Simulation summary

Task: estimate the r2SCAN result for CaIrAuGa2 [P4/nmm].
Answer: zz component of the Ir electric-field-gradient tensor in its principal axis system -5.65 ×10²¹ V/m² and (V<sub>xx</sub> − V<sub>yy</sub>)/V<sub>zz</sub> at the Ir site 0.00

Task: estimate the r2SCAN result for La6IrPd3 [P21/c].
Answer: zz component of the Ir electric-field-gradient tensor in its principal axis system 14.3 ×10²¹ V/m², (V<sub>xx</sub> − V<sub>yy</sub>)/V<sub>zz</sub> at the Ir site 0.27, abs(C<sub>Q</sub>) for Ir 282 MHz and highest Ir NQR frequency 143 MHz